Compound	System	Functional	Remark	Decadic logarithm of the reactive sticking coefficient at 300 °C in the absence of blocking by the layer
CH₃CH₂I* → CH₃CHI* + H* on Ru(0001) precovered with 9.8 O/nm²	1.02 nm² cell	harmonic transition-state theory on RPBE//rev-vdW-DF2	the layer rearranges into a higher form than its reference, and a lower one may exist; any barrier to entering the layer is left out	-18.4
CH₃CH₂OH(ads) → CH₃CH₂O(ads) + H(ads) on Ir(111) with 1.9 nm⁻² of preadsorbed hexafluoroacetylacetonate	1.61 nm² cell, hfac: hexafluoroacetylacetonate	harmonic transition-state theory on rev-vdW-DF2	this method missed its lab check on clean surfaces' barriers; any barrier to entering the layer is left out	-2.6
reaction Mo((CH3)3CN)2(N(CH3)2)2* → Mo((CH3)3CN)2(N(CH3)2)* + N(CH3)2* on Mo(321) precovered with 3.0 N(CH3)2 per nm²	1.67 nm² cell	harmonic transition-state theory on RPBE//rev-vdW-DF2	any barrier to entering the layer is left out; may be too fast, as any rise to the separated fragments isn't counted	-71.1
the reaction Rh(MeCp)(chd)* → Rh(cyclo[C(CH2)CHCHCHCH])(chd)* + H* on Rh(111) precovered with 10.2 H per nm²	1.57 nm² cell, chd: 1,3-cyclohexadiene	harmonic transition-state theory on rev-vdW-DF2	this method missed its lab check on clean surfaces' barriers; any barrier to entering the layer is left out; may be too fast, as any rise to the separated fragments isn't counted	0.0